[r2SCAN+rVV10] calcium pyrovanadate (space group P-1, No. 2), (100) slab: surface energy σ = 0.67 J m⁻²
[r2SCAN+rVV10] CdGe₂P₄Zn (space group I-4, No. 82), (101) slab: surface energy σ = 0.94 J m⁻²
[r²SCAN] apatite-type strontium chlorovanadate, (10-12) slab: surface energy σ = 0.70 J m⁻²
[r²SCAN] cesium lutetium cadmium telluride (CsLuCdTe₃) (space group Cmcm, No. 63), (010) slab: surface energy σ = 0.19 J m⁻²
[r²SCAN] strontium vanadium oxide (SrV₂O₅) (space group Pmmn, No. 59), (031) slab: surface energy σ = 0.99 J m⁻²
[r²SCAN] CdGaSbS (space group R3m), (11-20) surface: surface energy σ = 0.44 J m⁻²
[r²SCAN] strontium orthovanadate (space group R-3m, No. 166), (11-23) slab: surface energy σ = 0.77 J m⁻²
[r²SCAN] vanadium boride (V₂B) (space group I4/m, No. 87), (130) slab: surface energy σ = 3.84 J m⁻²
[r²SCAN] kesterite-type copper zinc germanium sulfide, (213) slab (remark: may be polar): surface energy σ = 0.61 J m⁻²
[r²SCAN] lithium praseodymium antimonide (LiPrSb) (space group P4/nmm, No. 129), (112) slab: surface energy σ = 0.83 J m⁻²
[r2SCAN+rVV10] zinc-blende cadmium selenide (space group F-43m, No. 216), (331) slab (remark: may be polar): surface energy σ = 0.64 J m⁻²
[r²SCAN] potassium lead selenide (K₆PbSe₄) (space group P6₃mc, No. 186), (0001) slab: surface energy σ = 0.23 J m⁻²
[r²SCAN] ScInO3 (space group R-3), (01-12) surface: surface energy σ = 1.33 J m⁻²
[r²SCAN] sodium gallium telluride (NaGaTe₂) (space group I4/mcm, No. 140), (110) slab: surface energy σ = 0.17 J m⁻²
[r²SCAN] intermetallic Pd₄Au₅ (space group I4/mmm, No. 139), (100) slab: surface energy σ = 1.42 J m⁻²
[r2SCAN+rVV10] AuPSi (space group R3m, No. 160), (01-15) slab (remark: may be polar): surface energy σ = 1.09 J m⁻²
[r²SCAN] wurtzite cadmium sulfide, (21-30) slab: surface energy σ = 0.44 J m⁻²
[r²SCAN] Cu₂GeS₃TeZn (space group P1, No. 1), (010) slab: surface energy σ = 0.43 J m⁻²
[r²SCAN] Zr4Pd2O (space group Fd-3m), (110) surface: surface energy σ = 1.85 J m⁻²
[r2SCAN+rVV10] cadmium beryllium telluride (Cd₃BeTe₄) (space group I-42m, No. 121), (001) slab: surface energy σ = 0.50 J m⁻²
[r2SCAN+rVV10] ZnHPO₄·H₂O (space group P1, No. 1), (001) slab (remark: may be polar): surface energy σ = 0.87 J m⁻²
[r²SCAN] Zr5CuSb3 (space group P63/mcm), (10-10) surface: surface energy σ = 1.24 J m⁻²
[r²SCAN] intermetallic Li₅Mg₂Ag₅ (space group C2/m, No. 12), (010) slab: surface energy σ = 0.74 J m⁻²
[r²SCAN] scandium chromite (space group R3c, No. 161), (0001) slab (remark: may be polar): surface energy σ = 1.82 J m⁻²
[r2SCAN+rVV10] Ge₃SbTe₆ (space group P2₁/m, No. 11), (20-1) slab: surface energy σ = 0.25 J m⁻²
[r2SCAN+rVV10] strontium niobium oxide (Sr₁₄Nb₆O₂₉) (space group P1, No. 1), (100) slab: surface energy σ = 1.09 J m⁻²
[r²SCAN] Ru4Rh5 (space group I4/mmm), (411) surface: surface energy σ = 2.78 J m⁻²
[r²SCAN] iridium copper boride (IrCuB) (space group Fdd2, No. 43), (210) slab: surface energy σ = 2.02 J m⁻²
[r²SCAN] InPSZn (space group R3m, No. 160), (11-20) slab: surface energy σ = 0.54 J m⁻²
[r²SCAN] GeLi₂Te₄Tl₂ (space group Ibam, No. 72), (001) slab: surface energy σ = 0.17 J m⁻²
[r²SCAN] hafnium tin phosphide (Hf₂SnP) (space group P6₃/mmc, No. 194), (10-10) slab: surface energy σ = 1.13 J m⁻²
[r2SCAN+rVV10] bismuth antimonide (space group R3m, No. 160), (0001) slab: surface energy σ = 0.37 J m⁻²